Formula, Space group, Theory, Result
orthorhombic MgZn6Ga6, "Immm, No. 71", r2SCAN meta-GGA, EFG tensor eigenvalue V_zz for Mg 1.56 ×10²¹ V/m²; quadrupole asymmetry parameter for magnesium 0.08; magnitude of C_Q(Mg) 7.50 MHz; highest Mg NQR frequency 2.25 MHz
orthorhombic Th5AsS4, "Immm, No. 71", r2SCAN meta-GGA, EFG tensor eigenvalue V_zz for As -2.04 ×10²¹ V/m²; quadrupole asymmetry parameter for arsenic 0.35; magnitude of C_Q(As) 15.3 MHz; highest As NQR frequency 7.82 MHz
La2MgNi4Ge3, P-4m2, r2SCAN meta-GGA, EFG tensor eigenvalue V_zz for La -5.66 ×10²¹ V/m²; quadrupole asymmetry parameter for lanthanum 0.79; magnitude of C_Q(La) 28.2 MHz; highest La NQR frequency 5.63 MHz; EFG tensor eigenvalue V_zz for Mg 0.96 ×10²¹ V/m²; quadrupole asymmetry parameter for magnesium 0.00
monoclinic Sn6SbAs2Te3, "C2/m, No. 12", r2SCAN+rVV10, EFG tensor eigenvalue V_zz for As 0.44 ×10²¹ V/m²; quadrupole asymmetry parameter for arsenic 0.34; magnitude of C_Q(As) 3.33 MHz; highest As NQR frequency 1.70 MHz
monoclinic Ba2CeAcSe4, "P2/m, No. 10", r2SCAN+rVV10, EFG tensor eigenvalue V_zz for Ac 5.69 ×10²¹ V/m²; quadrupole asymmetry parameter for actinium 0.46
Ca3Zn4Sn2, C2/m, r2SCAN meta-GGA, EFG tensor eigenvalue V_zz for Sn 4.03 ×10²¹ V/m²; quadrupole asymmetry parameter for tin 0.25
MnZrO3, R-3, r2SCAN+U, EFG tensor eigenvalue V_zz for Mn 1.80 ×10²¹ V/m²; quadrupole asymmetry parameter for manganese 0.00; magnitude of C_Q(Mn) 14.3 MHz; highest Mn NQR frequency 4.30 MHz; EFG tensor eigenvalue V_zz for Zr 6.92 ×10²¹ V/m²; quadrupole asymmetry parameter for zirconium 0.00
trigonal NaSnSbTe3, "P3m1, No. 156", r2SCAN+rVV10, EFG tensor eigenvalue V_zz for Sb 0.96 ×10²¹ V/m²; quadrupole asymmetry parameter for antimony 0.00; magnitude of C_Q(Sb) 12.6 MHz; highest Sb NQR frequency 3.77 MHz
trigonal Ca10V6O25, "P-3, No. 147", r2SCAN meta-GGA, EFG tensor eigenvalue V_zz for V 3.72 ×10²¹ V/m²; quadrupole asymmetry parameter for vanadium 0.35; magnitude of C_Q(V) 4.68 MHz; highest V NQR frequency 0.990 MHz
orthorhombic Tl5AgBr2Cl4, "Amm2, No. 38", r2SCAN+rVV10, EFG tensor eigenvalue V_zz for Ag -4.07 ×10²¹ V/m²; quadrupole asymmetry parameter for silver 0.40; EFG tensor eigenvalue V_zz for Br -6.12 ×10²¹ V/m²; quadrupole asymmetry parameter for bromine 0.75; magnitude of C_Q(Br) 45.6 MHz; highest Br NQR frequency 24.9 MHz
monoclinic In4Sn2Bi5, "C2/m, No. 12", r2SCAN+rVV10, EFG tensor eigenvalue V_zz for Sn -10.1 ×10²¹ V/m²; quadrupole asymmetry parameter for tin 0.27
orthorhombic PrLuSe3, "Cmcm, No. 63", r2SCAN+rVV10, EFG tensor eigenvalue V_zz for Lu -8.20 ×10²¹ V/m²; quadrupole asymmetry parameter for lutetium 0.27; magnitude of C_Q(Lu) 692 MHz; highest Lu NQR frequency 147 MHz
BiInBr6, C2, r2SCAN+rVV10, EFG tensor eigenvalue V_zz for Bi 2.31 ×10²¹ V/m²; quadrupole asymmetry parameter for bismuth 0.41; magnitude of C_Q(Bi) 23.6 MHz; highest Bi NQR frequency 3.87 MHz; EFG tensor eigenvalue V_zz for In -0.78 ×10²¹ V/m²; quadrupole asymmetry parameter for indium 0.37
YPtAu2, I-4m2, r2SCAN meta-GGA, EFG tensor eigenvalue V_zz for Y -2.78 ×10²¹ V/m²; quadrupole asymmetry parameter for yttrium 0.00
monoclinic NaFeMo2O8, "C2/c, No. 15", r2SCAN+U, EFG tensor eigenvalue V_zz for Mo 4.93 ×10²¹ V/m²; quadrupole asymmetry parameter for molybdenum 0.33; magnitude of C_Q(Mo) 2.62 MHz; highest Mo NQR frequency 0.771 MHz
cubic Ba2GaNbO6, "Fm-3m, No. 225", r2SCAN meta-GGA, EFG tensor eigenvalue V_zz for Ba 0.00 ×10²¹ V/m²; EFG tensor eigenvalue V_zz for Ga 0.00 ×10²¹ V/m²; EFG tensor eigenvalue V_zz for Nb 0.00 ×10²¹ V/m²; EFG tensor eigenvalue V_zz for O 4.62 ×10²¹ V/m²; quadrupole asymmetry parameter for oxygen 0.00; magnitude of C_Q(O) 2.86 MHz
tetragonal EuZnAsF, "P4/nmm, No. 129", r2SCAN meta-GGA, EFG tensor eigenvalue V_zz for Eu 4.49 ×10²¹ V/m²; quadrupole asymmetry parameter for europium 0.01; magnitude of C_Q(Eu) 98.0 MHz; highest Eu NQR frequency 29.4 MHz; EFG tensor eigenvalue V_zz for Zn -1.05 ×10²¹ V/m²; quadrupole asymmetry parameter for zinc 0.01
Ag7SeS3, Cm, r2SCAN meta-GGA, EFG tensor eigenvalue V_zz for Se 6.87 ×10²¹ V/m²; quadrupole asymmetry parameter for selenium 0.24
hexagonal Sr2Ca3Sb3, "P63/mcm, No. 193", r2SCAN+rVV10, EFG tensor eigenvalue V_zz for Sr 1.75 ×10²¹ V/m²; quadrupole asymmetry parameter for strontium 0.00; magnitude of C_Q(Sr) 12.9 MHz; highest Sr NQR frequency 2.15 MHz; EFG tensor eigenvalue V_zz for Ca -3.11 ×10²¹ V/m²; quadrupole asymmetry parameter for calcium 0.64
SnS2, R-3m, r2SCAN+rVV10, EFG tensor eigenvalue V_zz for Sn 0.83 ×10²¹ V/m²; quadrupole asymmetry parameter for tin 0.00; EFG tensor eigenvalue V_zz for S -4.77 ×10²¹ V/m²; quadrupole asymmetry parameter for sulfur 0.00; magnitude of C_Q(S) 8.01 MHz; highest S NQR frequency 4.00 MHz
monoclinic Co2Ni5Pd4, "C2/m, No. 12", r2SCAN meta-GGA, EFG tensor eigenvalue V_zz for Co 3.31 ×10²¹ V/m²; quadrupole asymmetry parameter for cobalt 0.42; magnitude of C_Q(Co) 33.6 MHz; highest Co NQR frequency 7.06 MHz
tetragonal Rh4Zn3Al, "P4/mmm, No. 123", r2SCAN meta-GGA, EFG tensor eigenvalue V_zz for Al -0.08 ×10²¹ V/m²; quadrupole asymmetry parameter for aluminum 0.00; magnitude of C_Q(Al) 0.282 MHz; highest Al NQR frequency 0.085 MHz
rhombohedral YBr3, "R-3, No. 148", r2SCAN+rVV10, EFG tensor eigenvalue V_zz for Y 0.58 ×10²¹ V/m²; quadrupole asymmetry parameter for yttrium 0.00; EFG tensor eigenvalue V_zz for Br -9.85 ×10²¹ V/m²; quadrupole asymmetry parameter for bromine 0.17; magnitude of C_Q(Br) 73.5 MHz; highest Br NQR frequency 36.9 MHz
monoclinic La2CoMnO6, "C2/m, No. 12", r2SCAN+U, EFG tensor eigenvalue V_zz for La -9.54 ×10²¹ V/m²; quadrupole asymmetry parameter for lanthanum 0.78; magnitude of C_Q(La) 47.5 MHz; highest La NQR frequency 9.52 MHz; EFG tensor eigenvalue V_zz for Co 10.6 ×10²¹ V/m²; quadrupole asymmetry parameter for cobalt 0.20